DFT results

SCAN+rVV10 predicts that CsRbIrClBr5 [Imm2] (remark: doubtful: it includes the strain energy of another functional's geometry) has an enthalpy of mixing ΔH_mix from the I4mm end members Cs2IrClBr5 and Rb2IrClBr5 of -2.895 meV atom⁻¹.